Calculated properties

PBEsol run on Heusler GaPd2Li, V_Pd[0], 32-atom cell, μi = μi(pure element) finished: defect formation energy = 1.5 eV
r²SCAN run on tetragonal MoWTa (I4mm), V_Ta[0], 27-atom cell, μi = μi(pure element) finished: defect formation energy = 5.3 eV
PET-OMat-S+D3(BJ) (machine-learned potential) run on trigonal HfZrS2Se2 (P-3m1), S_Se[0], 24-atom cell, μi = μi(pure element) finished: defect formation energy = -0.6 eV
PBEsol run on cubic cesium hexafluorosilicate (Fm-3m), Cu_i[0], 36-atom cell, μi = μi(pure element) finished: defect formation energy = 4.1 eV
PBEsol run on vacancy-ordered double perovskite cesium hexachlorostannate (Fm-3m), V_Sn[0], 36-atom cell, μi = μi(pure element) (remark: doubtful: it includes the strain energy of another functional's geometry) finished: defect formation energy = 6.8 eV
PBEsol run on orthorhombic TiHfCuSb3 (Pmm2), H_i[0], 24-atom cell, μi = μi(pure element) finished: defect formation energy = -0.6 eV
PET-OMat-S (machine-learned potential) run on Sc3In2N5 (R-3m), neutral N vacancy (next to 6 In), 30-atom cell, from the pure elements finished: defect formation energy = 1.2 eV
optB88-vdW run on monoclinic ordered MoSe0.25S1.75 (Cm), V_S[0] (site 4 of 7), 24-atom cell, μi = μi(pure element) (remark: doubtful: it includes the strain energy of another functional's geometry) finished: defect formation energy = 3.1 eV
PBE run on rhombohedral boron carbide, V_C[0] (2-fold site), supercell size: 30 atoms, chemical potential limit: C-rich (remark: doubtful: it includes the strain energy of another functional's geometry) finished: defect formation energy = 0.3 eV
optB88-vdW run on trigonal ZrHfS3Te (P3m1), V_S[0] (site 1 of 3), 24-atom cell, μi = μi(pure element) (remark: doubtful: it includes the strain energy of another functional's geometry) finished: defect formation energy = 4.6 eV
r²SCAN run on beta-tin Si (I41/amd), neutral C interstitial, 32-atom cell, from the pure elements (remark: doubtful: it includes the strain energy of another functional's geometry) finished: defect formation energy = 1.9 eV
r²SCAN run on AgCu4Al5 (Cm), neutral Cu vacancy (next to 2 Ag, 7 Al and 3 Cu), 30-atom cell, from the pure elements (remark: doubtful: it includes the strain energy of another functional's geometry) finished: defect formation energy = 0.8 eV
PBEsol run on trigonal Al3In3As2Sb4 (P3m1), As_Sb[0] (site 2 of 4), 48-atom cell, μi = μi(pure element) finished: defect formation energy = -0.3 eV
PBE run on rock-salt TiN (Fm-3m), neutral O interstitial, 32-atom cell, Ti-rich (remark: doubtful: it includes the strain energy of another functional's geometry) finished: defect formation energy = 3.1 eV
SevenNet-l3i5 (machine-learned potential) run on rhombohedral ordered Zr0.5Ti0.5N (R-3m), V_N[0], 28-atom cell, μi = μi(pure element) finished: defect formation energy = 3.1 eV
PBEsol run on hexagonal BiIn2 (P6_3/mmc), V_In[0] (11-fold site), supercell size: 36 atoms, chemical potential limit: In-rich finished: defect formation energy = 0.5 eV